{"compound": "gas-phase ligand exchange Nb(N(CH3)2)5 + AlH(CH3)2 → NbH(N(CH3)2)4 + Al(N(CH3)2)(CH3)2", "method": "ωB97X-D3(BJ)", "Nb-H distance (new bond in the first product) [Å]": 1.74, "Nb-H Mayer bond order (new bond in the first product)": 0.91, "Hirshfeld charge on the Nb in the first product [e]": 0.76, "Al-N distance (new bond in the second product) [Å]": 1.78, "Al-N Mayer bond order (new bond in the second product)": 1.14, "Hirshfeld charge on the Al in the second product [e]": 0.57}